{"compound": "AgCd2InS4", "space_group": "Pmn21", "method": "r²SCAN", "ε(0)": 9}
{"compound": "Cd2V2O7", "space_group": "C2/m", "method": "HSE", "ε(0)": 12}
{"compound": "SrZnZr7O16", "space_group": "P1, triclinic", "method": "r²SCAN0", "ε(0)": 18}
{"compound": "SrSnO3", "space_group": "P6_3/mmc, hexagonal", "method": "r²SCAN", "ε(0)": 11, "experiment": "SrSnO3 (perovskite, Pnma): static permittivity = 18 (ceramic, 293 K, at 1 MHz)"}
{"compound": "Gd2WO6", "space_group": "P2_12_12_1, orthorhombic", "method": "r²SCAN, with HSE06's ε∞", "ε(0)": 19}
{"compound": "SmTaO4", "space_group": "C2/c, monoclinic", "method": "r²SCAN", "ε(0)": 19}
{"compound": "Zn3V2O8", "space_group": "Cmce, orthorhombic", "method": "r²SCAN", "ε(0)": 13}
{"compound": "Ba3W2O9", "space_group": "R-3c, rhombohedral", "method": "HSE", "ε(0)": 20}
{"compound": "orthorhombic Bi2SiO5", "space_group": "Cmc2_1, orthorhombic", "method": "r²SCAN", "ε(0)": 36, "experiment": "static permittivity = 30 (orthorhombic)"}
{"compound": "wolframite-type MgWO4", "method": "r²SCAN+U", "ε(0)": 13, "experiment": "static permittivity = 18 (298 K, eps11 component, 5-500 kHz)"}
{"compound": "HfMo2O8", "space_group": "C2/m, monoclinic", "method": "r²SCAN+rVV10", "ε(0)": 15}
{"compound": "LaWN3", "space_group": "R3c", "method": "HSE", "ε(0)": 73}